DFT results

lanthanum tantalum iridium silicide La2TaIr3Si4 in P-4m2 | r²SCAN | mean Bader basin volume V_Bader of La 19.8 Å3 | mean Bader basin volume V_Bader of Ta 16.0 Å3 | mean Bader basin volume V_Bader of Ir 24.1 Å3 | mean Bader basin volume V_Bader of Si 13.8 Å3
SrIr3Zn2 intermetallic in P6/mmm | r²SCAN | bandwidth of hyperbolic dispersion 0.00 eV | mean imaginary dielectric constant ε₂ due to interband transitions at wavelengths of 800 to 2500 nm 49
manganese cobalt iridium silicide MnCoIrSi in F-43m | r²SCAN | G 95.6 GPa | Young modulus 253 GPa | Poisson's ratio 0.32 | density 11.2 g/cc | hydrostatic bulk modulus 241 GPa | A^U 0.67
UOAt in P4/nmm | r2SCAN+rVV10 | d_NN(U–O) 2.37 Å | d_NN(U–At) 3.47 Å
SrPtSb-type BaPtAs | r2SCAN+rVV10 | worst-axis ρ_0λ 79.1 ×10⁻¹⁶ Ω m²
Li4HfRuO6 in C2 | r²SCAN | E_above_hull 34 meV per atom | atomization energy per atom 5.33 eV/atom | density 5.88 g/cc | formation enthalpy with spin-orbit coupling -2.328 eV/atom
CaLaIn2 intermetallic in P4/mmm | r²SCAN | unscreened Drude plasma frequency ħω_p 4.09 eV | minimum unscreened plasma energy over polarizations 3.76 eV | lowest bulk plasmon energy 10.15 eV | −ε′/ε″ (633 nm) 0.30 | total solar absorptance of an opaque surface 39 % | visible light transmission (VLT) through a 10 nm film 22 %
Ni2In-type SrH2 | r²SCAN | elastic constant C11 87.8 GPa | elastic constant C12 48.4 GPa | elastic constant C13 17.2 GPa | elastic constant C33 53.3 GPa | elastic constant C44 35.6 GPa
Zr2SiAsS2 in P-4m2 | r²SCAN | unscreened Drude plasma frequency ħω_p 4.15 eV | minimum unscreened plasma energy over polarizations 1.26 eV | lowest bulk plasmon energy 19.64 eV | total solar absorptance of an opaque surface 52 % | visible light transmission (VLT) through a 10 nm film 31 % | bandwidth of hyperbolic dispersion 0.49 eV
tantalum manganese aluminum carbide Ta3MnAl2C in Fd-3m | r²SCAN | modulus of the Mn atomic spin moment with SO coupling 2.76 Bohr magnetons | net spin moment μ_S from a spin-orbit calculation 2.24 μB per formula unit
Ni6In2C in Fm-3m | r²SCAN | 3d-projected electron count per Ni site in the occupied bands 8.8 | mean energy of the filled nickel 3d states measured from the Fermi level -2.08 eV | 5s-projected electron count per In site in the occupied bands 1.2 | mean energy of the filled indium 5s states measured from the Fermi level -7.00 eV | 5p-projected electron count per In site in the occupied bands 2.4 | mean energy of the filled indium 5p states measured from the Fermi level -4.13 eV
Hf4RhAg intermetallic in P4/mmm | r²SCAN | unscreened Drude plasma frequency ħω_p 3.75 eV | minimum unscreened plasma energy over polarizations 2.37 eV | lowest bulk plasmon energy 13.27 eV | total solar absorptance of an opaque surface 43 % | visible light transmission (VLT) through a 10 nm film 21 % | bandwidth of hyperbolic dispersion 0.00 eV
lanthanum zinc silicide La2Zn2Si in C2/m | r²SCAN | smallest zinc–zinc separation d_min 2.43 Å | d_NN(Zn–Si) 2.45 Å | d_NN(La–Si) 3.17 Å | d_NN(La–Zn) 3.17 Å
rubidium gallium tin telluride RbGaSnTe3 in Cmcm | r2SCAN+rVV10 | reflectance (λ = 450 nm) 36 % | reflectance (λ = 550 nm) 34 % | reflectance (λ = 633 nm) 35 % | reflectance (λ = 650 nm) 34 %
SrY3Al8 in P3m1 | r²SCAN | E_form -0.46 eV/atom
francium iron iodide FrFeI3 in C2/c | r2SCAN+U+rVV10 | V_zz at the Fr nucleus 6.22 ×10²¹ V/m² | Fr quadrupolar asymmetry parameter η_Q 0.20 | V_zz at the Fe nucleus 18.4 ×10²¹ V/m² | Fe quadrupolar asymmetry parameter η_Q 0.14
hafnium chloride HfCl2 in P21/m | r2SCAN+rVV10 | atomic volume 21.7 Å³/atom
Y2NiIn3 intermetallic in Pmm2 | r²SCAN | interband part of Im ε(ω) at a photon energy of 0.5 eV 44 | interband part of Im ε(ω) at a photon energy of 0.75 eV 30 | interband part of Im ε(ω) at a photon energy of 1 eV 27 | interband part of Im ε(ω) at a photon energy of 1.25 eV 23 | interband part of Im ε(ω) at a photon energy of 1.5 eV 22 | interband part of Im ε(ω) at a photon energy of 2 eV 16
rubidium silver gold bromide RbAgAuBr6 in P1 | HSE06 | calculated electronic band gap 1.03 eV
gallium neptunium tin bromide GaNpSn2Br8 in P2/m | r2SCAN+rVV10 | net magnetic moment μ 0.00 μB/atom
ZrTi2Ni3PdAs4 in Pm | r²SCAN | 4d-projected electron count per Zr site in the occupied bands 3.2 | mean energy of the filled zirconium 4d states measured from the Fermi level -3.15 eV | 3d-projected electron count per Ti site in the occupied bands 2.9 | mean energy of the filled titanium 3d states measured from the Fermi level -2.28 eV | 3d-projected electron count per Ni site in the occupied bands 8.9 | mean energy of the filled nickel 3d states measured from the Fermi level -2.32 eV
rubidium potassium tin oxide RbKSnO3 in C2/c | r²SCAN | average electron effective mass 0.44 m_0
SrPd2GeSb in P4/nmm | r²SCAN | unsigned quadrupole coupling constant (QCC) of Ge 35.3 MHz | maximum germanium nuclear quadrupole resonance (NQR) frequency 5.89 MHz | V_zz at the Sb nucleus 6.68 ×10²¹ V/m² | Sb quadrupolar asymmetry parameter η_Q 0.00 | unsigned quadrupole coupling constant (QCC) of Sb 87.7 MHz | maximum antimony nuclear quadrupole resonance (NQR) frequency 26.3 MHz
Sc2Zn3Sn in Fmmm | r²SCAN | average partial charge on scandium by Bader partitioning 1.44 e | average partial charge on zinc by Bader partitioning -0.58 e | average partial charge on tin by Bader partitioning -1.15 e
Zr5Ir6Zn intermetallic in Immm | r²SCAN | lightness in the CIE L*a*b* color space 78 | a* (CIELAB colour) 1 | yellowness (b*) 5 | CIELAB chroma 6
NiSnF6·6H2O in R-3 | r2SCAN+U+rVV10 | modulus of the Ni atomic spin moment with SO coupling 1.75 Bohr magnetons | net spin moment μ_S from a spin-orbit calculation 2.00 μB per formula unit
Cs3K3CaBr8 in R-3m | r2SCAN+rVV10 shifted to the HSE06 gap | E_onset (direct absorption, α = 1/μm) 5.60 eV | calculated E_onset − E_g 0.02 eV | E_onset (direct absorption, α = 10/μm) 6.46 eV | α_dir(589 nm) 0.00 per μm | ideal solar cell efficiency for a 0.5 μm thick absorber with direct absorption only 0.0 %
barium lanthanum iron oxide BaLa2Fe2O7 in I4/mmm | r2SCAN+U | B_0 159 GPa
NpH2Br in R-3m | r2SCAN+rVV10 | modulus of the Np atomic spin moment with SO coupling 3.08 Bohr magnetons
Cs2PdAs2 in Cmcm | r2SCAN+rVV10 | mean Bader basin volume V_Bader of Cs 38.2 Å3 | mean Bader basin volume V_Bader of Pd 22.4 Å3 | mean Bader basin volume V_Bader of As 33.5 Å3
Hf2V3Mn intermetallic in R-3m | r²SCAN | ε′(633 nm) -4.8 | Im(ε) at 633 nm 35
CoNiPd4 in Cmmm | r²SCAN | E_form -0.02 eV/atom